{"compound": "gaseous [BiF3]2", "method": "PBE0-D3(BJ)", "smallest Bi-F interatomic distance, central atom to ligand [Å]": 1.992, "longest Bi–F distance from central atom to ligand [Å]": 2.489, "intrinsic atomic orbital charge on the central Bi [e]": 1.81, "Q_Bader of the central Bi [e]": 2.13, "separation of the two central atoms [Å]": 3.606}